DFT results

Compound	Symmetry	Case	Functional	Result
NiTiTe4	P2/m	-	r²SCAN+rVV10	formation energy -0.43 eV per atom
NbSn	P213	-	DFT (r2SCAN)	B0 141 GPa
GeRuO4	P21/m	-	DFT (r2SCAN)	crystal density 6.61 g/cc; decomposition energy (negative if stable) 3 meV per atom; cohesive energy Ec 5.09 eV per atom
orthorhombic zirconium niobium tungsten nitride (ZrNbWN5)	Pbca	-	DFT (r2SCAN)	magnetic moment per atom 0.00 Bohr magnetons per atom
HoCCl6	P21/m	-	r²SCAN+rVV10	average volume per atom 25.0 Å^3/atom
orthorhombic tantalum silicide (Ta4Si)	Pbcm	-	DFT (r2SCAN)	average volume per atom 17.0 Å^3/atom
rhombohedral lanthanum rhodium germanide (La2Rh3Ge)	R-3m	-	DFT (PBEsol)	crystal density 9.93 g/cc; decomposition energy (negative if stable) -25 meV per atom; D(EF) 0.51 per eV per atom
triclinic strontium zirconium oxide (Sr3ZrO5)	P-1	-	DFT (r2SCAN)	formation energy -3.27 eV per atom
Mn4O3(SO4)	P1	-	r²SCAN+U	calculated energy gap 1.51 eV
orthorhombic HfAsN3	Pmn21	-	DFT (r2SCAN)	crystal density 7.29 g/cc; cohesive energy Ec 5.21 eV per atom; D(EF) 0.089 per eV per atom
Cu4WSe5	P-1	-	r²SCAN+rVV10	formation energy -0.27 eV per atom
triclinic KNa2Tl5Co4W4O20	P1	-	r²SCAN+U	formation energy -1.69 eV per atom
Ni5P4	P3m1	(10-10) surface, no spin	DFT (r2SCAN)	surface energy per unit area 0.89 J/m²
monoclinic Hf3ZrCrFeAl6	Pm	-	DFT (r2SCAN)	magnetic moment per atom 0.00 Bohr magnetons per atom
hexagonal nickel palladium silicide (NiPdSi)	P-62m	-	DFT (r2SCAN)	formation energy -0.61 eV per atom
trigonal intermetallic Zn3In	P-3	no spin	DFT (r2SCAN)	formation energy 0.04 eV per atom